DFT results

aminated m-HfO2(001) with 3.8 bridging NH2/nm² and 3.8 bridging OH/nm², reaction N-H* + HfCl4 → N-HfCl3* + HCl at a full inhibitor layer of butanethiol (bound by BuSH + NH2* → C4H9S* + NH3; 3.8 per nm²), less one molecule per cell,, supercell area 1.06 nm², p_gas = 10 Pa; transition-state theory on rev-vdW-DF2//r2SCAN+rVV10 (remark: not checked against measurements; an unconfirmed saddle; the slab has a lower form; with estimated vibrations); common logarithm of the net per-site reaction rate in s⁻¹ at 150 °C, competition from other reactions ignored -11.9; common logarithm of the net per-site reaction rate in s⁻¹ at 250 °C, competition from other reactions ignored -7.1; common logarithm of the net per-site reaction rate in s⁻¹ at 350 °C, competition from other reactions ignored -4.1